* AlSc<sub>3</sub>O<sub>6</sub> (R3): r2SCAN+rVV10 formation energy -3.72 eV per atom
* cobalt distannide (I4/mcm), +3% uniaxial deformation along [110], cell otherwise fixed: HSE06 (remark: without LO-TO splitting) highest zone-center phonon 224 cm⁻¹
* PbZn<sub>3</sub>Se<sub>2</sub>Te<sub>2</sub> (Amm2): r2SCAN (remark: without LO-TO splitting) highest zone-center phonon 213 cm⁻¹
* GaAl<sub>3</sub>Sb<sub>3</sub>As (R3m): vdW-DF3-opt1 formation energy -0.24 eV per atom
* K2Cd2OSe2 (C2/m), +3% biaxial strain in the (010) plane, other dimensions held: SevenNet-0 (machine-learned potential) energy relative to the unstrained cell 6.991 meV/atom, mean in-plane stress, positive in tension 1.271 GPa
* InAl<sub>2</sub>P<sub>3</sub> (I-4m2): DD-r2SCANH theoretical smallest direct gap 2.690 eV
* Ca<sub>2</sub>SbBr (R-3m): PET-OMAD-S (machine-learned potential) lowest optical phonon at the zone centre (negative if imaginary) 53.16 cm⁻¹
* B2PSb (R3m), +1% uniaxial strain along [11-20]: PBEsol energy relative to the unstrained cell 1.166 meV/atom, uniaxial stress, positive in tension 2.534 GPa
* Cu5In (R32): HSE06 volume 13.6 Å³ per atom
* Bi2O2Se (I4/mmm), +0.5% uniaxial strain along [100]: PET-OMat-S (machine-learned potential) energy relative to the unstrained cell 0.142 meV/atom, uniaxial stress, positive in tension 0.525 GPa
* ordered In<sub>0.25</sub>Al<sub>0.75</sub>Sb (I4/mmm): AM05 density of states within about 0.2 eV of the Fermi level 0.545 states/eV per atom
* MgNi<sub>2</sub>Ga (P4/mmm): HSE06 bulk modulus 118 GPa
* Ba<sub>4</sub>As<sub>2</sub>ClBr (P2/m), using the Sr<sub>4</sub>As<sub>2</sub>ClBr cell parameters: HSE06 theoretical band gap 1.36 eV
* TiW<sub>2</sub>RuN<sub>2</sub> (Imm2): MS-PBEl density of states within about 0.2 eV of the Fermi level 0.380 states/eV per atom
* RbAcTe2 (P63/mmc): SevenNet-0 (machine-learned potential) formation energy -1.49 eV per atom
* ordered Ba<sub>0.25</sub>Ca<sub>0.75</sub>Te (P4/mmm), external pressure of 2 GPa: HSE06 volume 33.9 Å³ per atom
* RbMgTlF<sub>4</sub> (I4mm): r2SCAN+D4 static dielectric constant 13.0
* ScNi<sub>2</sub>P<sub>2</sub> (P-3m1): SCAN+rVV10 formation energy -0.97 eV per atom
* La3BiSe3 (C2/m): PBEsol lowest optical phonon at the zone centre (negative if imaginary) 26.66 cm⁻¹
* TaTi<sub>3</sub>Mo<sub>4</sub> (Pmm2): PET-OMAD-S (machine-learned potential) (remark: doubtful: the cell is unstable against strain in DFT) shear modulus (Hill average) 52.02 GPa, Young's modulus (Hill average) 142.8 GPa, Poisson's ratio (Hill average) 0.372, longitudinal speed of sound in a polycrystal 5.257 km/s, transverse speed of sound in a polycrystal 2.374 km/s, elastic Debye temperature 316.8 K
* PdCd (Pmma): vdW-DF-C09 (remark: doubtful) density of states within about 0.4 eV of the Fermi level 0.333 states/eV per atom
* LaScNi<sub>2</sub>Sn<sub>2</sub> (P-3m1): PBEsol bulk modulus 96 GPa
* Os3As2 (P-3m1): MS-B86bl density of states within about 0.2 eV of the Fermi level 0.698 states/eV per atom
* Sn<sub>3</sub>HgPb<sub>2</sub>S<sub>6</sub> (P-31m): HISS+SOC volume 24.6 Å³ per atom